compound  symmetry  functional  result
barium titanium oxide (Ba3TiO5)  P4/ncc, no. 130  r2SCAN+U  shear modulus 35 GPa; Young's modulus 88 GPa
CZTSe  I-42m, no. 121  HSE06  net magnetic moment 0.0 μB per atom
Al2Ta6O11  P-3m1  r²SCAN  formation energy -2.7 eV per atom
Tm3S4  Cmmm  anisotropic Eliashberg theory in r2SCAN  superconducting temperature by anisotropic Eliashberg theory in r2SCAN 0.1 K